HSE03 gives neutral antisite Se on the Pb sublattice (SePb) (next to 6 Se) in orthorhombic Pb<sub>2</sub>SSe (Pmmm) (24 atoms per supercell) a calculated occupied-unoccupied gap of 0.000 eV.

r2SCAN gives a (11-20)-cut slab of Ni<sub>2</sub>CuIn<sub>2</sub> (slab thickness of about 8 Å, surface indexed in the ordered cell) an average DOS within approximately ±0.2 eV of the Fermi level of 0.595 states/eV per atom.

HSE12 gives the (001) facet of orthorhombic BaAg<sub>2</sub>GeS<sub>4</sub> (I222) (11.9 Å slab) a calculated minimum vertical band gap of 2.648 eV.

HSE06+D3(BJ) gives a two-dimensional (2D) nanosheet of rhombohedral NbSn<sub>2</sub>S<sub>6</sub> (R-3) (2-layer slab) a calculated band gap of 0.00 eV.

HSE06 gives a neutral Ge vacancy (VGe) (site 11 of 14) in monoclinic SnGe<sub>7</sub> (Pm) (Ge-rich environment, 32 atoms per supercell) (remark: doubtful: it includes the strain energy of another functional's geometry) a formation energy E<sub>f</sub> of 2.23 eV.

MACE-MPA-0 (machine-learned potential) gives an Au atom occupying a Cu lattice site (AuCu) (site 2 of 2) in triclinic MgCu<sub>2</sub>Zn<sub>10</sub> (P-1) (substituted fraction x = 1/4) (remark: doubtful) a substitutional energy of -0.13 eV.

PBEsol gives orthorhombic Nb<sub>2</sub>WMo<sub>3</sub> (Cmmm) an average DOS within approximately ±0.4 eV of the Fermi level of 0.543 states/eV per atom, a Hill shear modulus of 107.1 GPa, an E<sub>Hill</sub> of 281.8 GPa, a ν<sub>H</sub> of 0.315, a longitudinal wave speed c<sub>L</sub> in a polycrystal of 5.912 km/s and a S-wave velocity of the polycrystalline material of 3.071 km/s.

r2SCAN+rVV10 gives neutral antisite Cu on the Ni sublattice (CuNi) in trigonal NiCu<sub>2</sub> (P-3m1) (Cu-rich environment, 27 atoms per supercell) a formation energy E<sub>f</sub> of -0.02 eV.

HSE06@PBE gives the (110) facet of orthorhombic lithium metasilicate (Cmc2<sub>1</sub>) (9.3 Å slab) a calculated band gap of 5.82 eV.

PBEsol predicts that the (010) surface of HfPtSi2 (Pmn21) (11.4 Å film) has a calculated band gap of 0.00 eV.

r2SCAN gives W2B (I4/mcm) an a-axis lattice constant of 5.565 Å, a unit-cell edge length c of 4.767 Å, a crystal density of 17.03 g/cm³, an average nearest-neighbor distance of 2.384 Å and a shortest interatomic distance of 2.383 Å. In experiments on it, a = 5.568 Å (tetragonal) and the density is 17.09 g/cm³ (tetragonal, theoretical (X-ray) density).

r2SCAN predicts that the (110) facet of orthorhombic HfTaW<sub>2</sub>Si<sub>2</sub> (Fmm2) (6.5 Å slab) has a specific surface energy of 2.42 J m-2.

HSE06 gives the (010) facet of monoclinic Ti<sub>5</sub>FeN<sub>6</sub> (C2/m) (8.9 Å slab) (remark: not the ground state) an electron work function of 3.23 eV.

PBEsol gives SrZrSe3 (Pnma) a calculated band gap of 0.18 eV.

r2SCAN predicts that tetragonal Nb<sub>3</sub>In (P4/mmm) (remark: doubtful) has an average band velocity magnitude at E<sub>F</sub> of 3.260 10⁵ m/s.

rVV10 gives a Br atom occupying a Cl lattice site (BrCl) (site 2 of 2) in monoclinic Ti<sub>2</sub>HgCl<sub>4</sub> (C2/m) (Br doping level: 12.5%) (remark: doubtful: the cells may differ in a second way, such as a distortion that only some of them made, so their differences needn't come from the stated change) a calculated largest energy gap near the Fermi level of 0.211 eV and a calculated occupied-unoccupied gap of 0.211 eV.

PET-OMat-S (machine-learned potential) predicts that hexagonal Ni<sub>6</sub>Zn<sub>2</sub>Ge (P-62m) has a K<sub>0</sub> of 166 GPa.

PET-OMat-S (machine-learned potential) gives a Ga atom occupying a Fe lattice site (GaFe) (15-fold site) in eta-Fe<sub>5</sub>Si<sub>3</sub> (substituted fraction x = 1/20) a substitutional energy of 0.91 eV.

r2SCAN+D4 predicts that a neutral Ga vacancy (VGa) (site 1 of 6) in trigonal InGa<sub>6</sub>AlN<sub>8</sub> (P3m1) (48 atoms per supercell) (remark: doubtful: the moment doesn't fit the electron count, so bands are partly filled on this k-mesh) has a M<sub>tot</sub> per cell of 2.84 μ_B and a largest on-site spin moment of 0.693 μ_B.

r2SCAN gives the (001) facet of orthorhombic IrPTe (Pbca) (18.3 Å slab) a calculated minimum vertical band gap of 0.925 eV.

SevenNet-l3i5 (machine-learned potential) predicts that monoclinic CaMn<sub>2</sub>Bi<sub>2</sub> (P2<sub>1</sub>/m) (remark: not the ground state) has a heat of formation of -0.08 eV per atom.

HSE06 predicts that a Ni atom occupying a Li lattice site (NiLi) in monoclinic Li<sub>2</sub>Ba<sub>2</sub>ZrS<sub>5</sub> (C2/m) (substituted fraction x = 1/6) has a calculated largest energy gap near the Fermi level of 1.247 eV, a calculated occupied-unoccupied gap of 1.247 eV, a M<sub>tot</sub> per cell of 1 μ_B and a largest on-site spin moment of 0.956 μ_B.

r2SCAN predicts that orthorhombic TaPt (Cmcm) has an average DOS within approximately ±0.2 eV of the Fermi level of 0.782 states/eV per atom and an average band velocity magnitude at E<sub>F</sub> of 3.361 10⁵ m/s.

HSE06 gives an Ag atom occupying a Cu lattice site (AgCu) in orthorhombic PdCuSn<sub>4</sub> (Fmmm) (substituted fraction x = 1/4) an average DOS within approximately ±0.4 eV of the Fermi level of 0.349 states/eV per atom.